Calculations on B2NP in Pmn21 (at p = 6 GPa) with DFT (PBEsol) (remark: without LO-TO splitting) yield a highest Γ-point phonon frequency of 1023 cm⁻¹. With optPBE-vdW, we obtain for CuTaHf2 in P4/mmm (remark: without LO-TO splitting) a highest Γ-point phonon frequency of 169 cm⁻¹. With hybrid DFT (HSE06), we obtain for AlCuBaSi2 in I-4m2 (uniaxial [001] strain of +1.6%) (remark: without LO-TO splitting) a highest Γ-point phonon frequency of 350 cm⁻¹. Calculations on Cr2Pt3 in I4/mmm with PET-OMat-S (machine-learned potential) (remark: without LO-TO splitting) yield a highest Γ-point phonon frequency of 277 cm⁻¹.